DFT results

With RPBE//rev-vdW-DF2, we obtain for the reaction Ir(EtCp)(cod)* → Ir(cyclo[CCH2CH2CHCHCH2CH2CH])(EtCp)* + H* on Ir(211) (cod: 1,5-cyclooctadiene) (remark: the top lies below the separated reactants or products) a reaction barrier measured from the adsorbed reactant of -0.08 eV and a transition-state energy referenced to the vapor-phase reactant of -0.70 eV. Calculations on the reaction cyclo[C(C(C)2)CCC(CH3)(O)CHCH]* → cyclo[C(CC)CCC(CH3)(O)CHCH]* + C* on Ru(10-11) with r2SCAN+rVV10//rev-vdW-DF2 (remark: the same calculation in rev-vdW-DF2 missed its lab check) yield a reaction barrier measured from the adsorbed reactant of 0.71 eV. With RPBE//rev-vdW-DF2, we obtain for the reaction CHCCHCHCCH* → CHCCHCHCC* + H* on Mo(111) a reaction barrier measured from the adsorbed reactant of 0.56 eV and a transition-state energy referenced to the vapor-phase reactant of -4.74 eV. With rev-vdW-DF2, we obtain for the H-transfer step from adsorbed CH3 to the Rh(111) surface, CH3* → CH2* + H* (remark: this method missed its lab check) a reaction barrier measured from the adsorbed reactant of 0.41 eV. With optB88-vdW//rev-vdW-DF2, we obtain for the surface reaction CCCCC_ads → CCCC_ads + C_ads on Si-terminated MoSi2(112) in the tetragonal phase (remark: the same calculation in rev-vdW-DF2 missed its lab check; the surface itself rearranges) a reaction barrier measured from the adsorbed reactant of 1.85 eV. Calculations on the elementary step SiF2I* → SiFI* + F* at the Ni/Si-terminated (111) surface of NiSi with rev-vdW-DF2 (remark: this method missed its lab check) yield a reaction barrier measured from the adsorbed reactant of 0.81 eV.